First-principles data

Compound, Symmetry, System, Method, Remark, Surface energy σ [J m⁻²]
chalcopyrite AlAgS2, -, "(1 1 0)-oriented surface, 6.0 Å thick film", PW91, doubtful: it includes the strain energy of another functional's geometry, 0.5
AuCuSb, Pmm2, "(010) surface, 14.7 Å film", PBEsol, -, 0.7
MoGe2, Pnma, "(100) surface, 12.6 Å film", PET-OMat-S (machine-learned potential), -, 1.4
α-quartz GeO2, P3221, "(0001)-oriented surface, 7.6 Å thick film", PET-OMat-S (machine-learned potential), -, 0.8
wurtzite AlN, -, "(10-10)-oriented surface, 16.3 Å thick film", MACE-MPA-0 (machine-learned potential), -, 2.0
FeCoP, Pnma, "(001) surface, 12.9 Å film", PET-OMat-S (machine-learned potential), -, 2.0
AlBN2, R3m, "(11-20)-oriented surface, 4.3 Å thick film", PBE, -, 1.6
HfTi2, C2/m, "(100) surface, 5.3 Å film", PBE, -, 2.0
2H-AlP, -, "(10-10)-oriented surface, 16.7 Å thick film", r2SCAN+rVV10, -, 1.0
ZnMg3O4, R-3m, "(11-20)-oriented surface, 7.5 Å thick film", SevenNet-0 (machine-learned potential), -, 2.0
Cu6Ni, C2/m, "(1 0 0)-oriented surface, 8.4 Å thick film", PBE, -, 1.5
Ni2PtFe, Pmmm, "(1 1 0)-oriented surface, 4.2 Å thick film", SevenNet-l3i5 (machine-learned potential), -, 1.6
AgSe, F-43m, "(110) surface, 19.0 Å film", r2SCAN+D3(BJ), -, 0.5
Ni2ZnGa, P4/mmm, "(110) surface, 10.1 Å film", PBEsol, -, 1.5
In2BPSb2, P3m1, "(11-20) surface, 6.3 Å film", PBE+D3(BJ), doubtful: it includes the strain energy of another functional's geometry, 0.5
SnF2, P41212, "(0 0 1)-oriented surface, 8.5 Å thick film", PBEsol, doubtful: it includes the strain energy of another functional's geometry, 0.1
ScYN2, P4/mmm, "(1 1 0)-oriented surface, 7.0 Å thick film", PW91, doubtful: it includes the strain energy of another functional's geometry, 0.9
wurtzite MgSe, P63mc, "(11-20) surface, 4.2 Å film", r²SCAN, -, 0.5
SnGe4STe4, R3m, "(11-20)-oriented surface, 6.3 Å thick film", r²SCAN, doubtful: it includes the strain energy of another functional's geometry, 0.3
KNaTe, Pnma, "(001) surface, 18.8 Å film", PBEsol, doubtful: it includes the strain energy of another functional's geometry, 0.3
SnZnLi3, R3m, "(11-20)-oriented surface, 4.6 Å thick film", PBEsol, -, 0.8
ZrHfN2, P-6m2, "(11-20)-oriented surface, 9.4 Å thick film", PBE, doubtful: it includes the strain energy of another functional's geometry, 2.5
ZnCu, R-3m, "(11-20)-oriented surface, 3.9 Å thick film", PBEsol, -, 1.5
R-MnO2, -, "(1 0 0)-oriented surface, 13.6 Å thick film", r²SCAN, not the ground state; doubtful: it includes the strain energy of another functional's geometry, 1.3